Q: What does r²SCAN give for a Zn(Li) center in LiBaOH in P4/nmm (1 of 8 replaced)?
A: The unit-cell parameter a is 3.918 angstrom, the cell length c is 7.713 angstrom, the average distance from the dopant site to its 5 nearest neighbors is 2.020 angstrom and the change in cell volume per atom is 1.369 %.

Q: What does r²SCAN give for CsGaH4 in Pnma?
A: The unit-cell parameter a is 10.02 angstrom, the lattice parameter b is 5.875 angstrom and the cell length c is 7.882 angstrom.

Task: estimate the r²SCAN result for Ga substituting for Sn in CrRh6Sn in P4/mmm (1 in 4).
Answer: unit-cell parameter a 3.830 angstrom, cell length c 7.688 angstrom, average distance from the dopant site to its 12 nearest neighbors 2.723 angstrom and change in cell volume per atom -1.124 %

Task: estimate the r²SCAN result for a Cu(Pd) center (next to 8 Pd and 4 W) in WPd7 in I4/mmm (Cu doping level: 3.57%).
Answer: unit-cell parameter a 3.924 angstrom, cell length c 15.41 angstrom, average distance from the dopant site to its 12 nearest neighbors 2.692 angstrom and change in cell volume per atom -0.495 %

Q: What does r²SCAN give for Fe substituting for Cu in Ca3Ni4Cu4 in I-42m (1 in 12)?
A: The unit-cell parameter a is 7.210 angstrom, the cell length c is 7.205 angstrom, the average distance from the dopant site to its 4 nearest neighbors is 2.296 angstrom and the change in cell volume per atom is 0.409 %.

Task: estimate the r²SCAN result for Ni7GaAs2 in I4/mmm.
Answer: unit-cell parameter a 3.631 angstrom, cell length c 18.69 angstrom, density 8.500 g/cc, nearest-neighbor distance averaged over all atoms 2.366 angstrom and minimum distance between any two atoms 2.324 angstrom

Q: What does r²SCAN give for Ga substituting for Si in HfSiC2 in P-4m2 (1 in 8)?
A: The unit-cell parameter a is 3.321 angstrom, the cell length c is 4.785 angstrom, the average distance from the dopant site to its 4 nearest neighbors is 2.131 angstrom and the change in cell volume per atom is 1.005 %.

Task: estimate the r²SCAN result for an As(S) center (next to 3 Sc and 3 Y) in YSc3C2S2 in P3m1 (As doping level: 12.5%).
Answer: unit-cell parameter a 3.518 angstrom, cell length c 12.26 angstrom, average distance from the dopant site to its 6 nearest neighbors 2.772 angstrom and change in cell volume per atom 0.791 %

Q: What does r²SCAN give for Zn2SnGeN4 in Pmn21?
A: The unit-cell parameter a is 6.493 angstrom, the lattice parameter b is 5.708 angstrom, the cell length c is 5.343 angstrom, the density is 6.342 g/cc, the nearest-neighbor distance averaged over all atoms is 1.933 angstrom and the mean bond length at the Ge site for 4-fold coordination is 1.871 angstrom.

Q: What does GGA-PBEsol give for DyAgAu4 in I-4m2?
A: The unit-cell parameter a is 5.446 angstrom, the cell length c is 7.745 angstrom, the density is 15.30 g/cc, the nearest-neighbor distance averaged over all atoms is 2.874 angstrom and the mean bond length at the Au site for 6-fold coordination is 2.728 angstrom.

Q: What does r²SCAN give for a Sn(Al) center in SrScPd2Al in I-4m2 (1 of 5 replaced)?
A: The unit-cell parameter a is 4.308 angstrom, the cell length c is 11.86 angstrom, the average distance from the dopant site to its 4 nearest neighbors is 2.793 angstrom and the change in cell volume per atom is 1.141 %.

Q: What does HSE06 give for hexagonal YH3O3 in P63/m?
A: The unit-cell parameter a is 6.295 angstrom, the cell length c is 3.517 angstrom, the density is 3.850 g/cc, the nearest-neighbor distance averaged over all atoms is 1.167 angstrom and the minimum distance between any two atoms is 0.962 angstrom.
When it is measured, a = 6.24, c = 3.53 Å (Y(OH)3 type) and the density is 3.81 g/cm³ (hexagonal).

Task: estimate the r²SCAN result for a Sn(In) center (site 7 of 7) in In7AsSb6 in Cm (1 of 21 replaced).
Answer: unit-cell parameter a 7.986 angstrom, lattice parameter b 4.608 angstrom, cell length c 26.39 angstrom, average distance from the dopant site to its 4 nearest neighbors 2.807 angstrom and change in cell volume per atom 0.698 %

Q: What does r²SCAN give for a Hf(La) center (14-fold site) in La6RhTe2 in P31m (1 of 18 replaced)?
A: The unit-cell parameter a is 8.796 angstrom, the cell length c is 4.090 angstrom, the average distance from the dopant site to its 2 nearest neighbors is 2.609 angstrom and the change in cell volume per atom is -1.353 %.

Task: estimate the r²SCAN result for CsZnAs in C2/m.
Answer: unit-cell parameter a 14.54 angstrom, lattice parameter b 4.198 angstrom and cell length c 6.758 angstrom

Q: What does r²SCAN give for Mo2C (dimolybdenum carbide) in R-3m?
A: The unit-cell parameter a is 2.978 angstrom, the cell length c is 14.49 angstrom, the density is 9.126 g/cc, the nearest-neighbor distance averaged over all atoms is 2.115 angstrom and the minimum distance between any two atoms is 2.115 angstrom.
In the lab, Mo2C (cph (L'_3), P63/mmc) shows a density of 9.18 g/cm³ (293 K).

Q: What does r²SCAN give for Hf substituting for Ti (next to 9 Pd and 5 Ti) in Ti3Pd5 in P4/mmm (1 in 12)?
A: The unit-cell parameter a is 3.289 angstrom, the cell length c is 11.47 angstrom, the average distance from the dopant site to its 14 nearest neighbors is 2.957 angstrom and the change in cell volume per atom is 1.024 %.

Q: What does r²SCAN give for BaAgZn2 in R3m?
A: The unit-cell parameter a is 4.512 angstrom and the cell length c is 17.44 angstrom.

Q: What does r²SCAN give for K2MgSnTe4 in I-42m?
A: The unit-cell parameter a is 8.735 angstrom, the cell length c is 7.321 angstrom, the density is 4.350 g/cc, the nearest-neighbor distance averaged over all atoms is 3.007 angstrom and the mean bond length at the K site for 10-fold coordination is 3.704 angstrom.

Q: What does HSE06 give for a Pb(Sn) center in Cd2SnO4 (cadmium stannate) in Pbam (1 of 4 replaced)?
A: The unit-cell parameter a is 5.588 angstrom, the lattice parameter b is 9.976 angstrom, the cell length c is 3.222 angstrom, the average distance from the dopant site to its 6 nearest neighbors is 2.167 angstrom and the change in cell volume per atom is 1.313 %.

Q: What does r²SCAN give for a Hf(V) center (site 2 of 3) in Ba5V5O14 in P-3m1 (1 of 5 replaced) (remark: doubtful)?
A: The unit-cell parameter a is 5.856 angstrom, the cell length c is 12.06 angstrom, the average distance from the dopant site to its 6 nearest neighbors is 2.077 angstrom and the change in cell volume per atom is 3.171 %.

Q: What does r²SCAN give for CoPt2Ni in Pmm2?
A: The unit-cell parameter a is 2.668 angstrom, the lattice parameter b is 3.731 angstrom and the cell length c is 5.338 angstrom.

Task: estimate the r²SCAN result for a Ga(In) center (site 1 of 3) in In6AlSb7 in I-4m2 (1 of 12 replaced).
Answer: unit-cell parameter a 4.573 angstrom, cell length c 45.31 angstrom, average distance from the dopant site to its 4 nearest neighbors 2.684 angstrom and change in cell volume per atom -1.395 %

Q: What does r²SCAN give for Br substituting for Se (site 2 of 4) in Ti3Te2Se2 in Pm (12.5% Br)?
A: The unit-cell parameter a is 10.18 angstrom, the lattice parameter b is 3.685 angstrom, the cell length c is 10.25 angstrom, the average distance from the dopant site to its 4 nearest neighbors is 2.744 angstrom and the change in cell volume per atom is 0.581 %.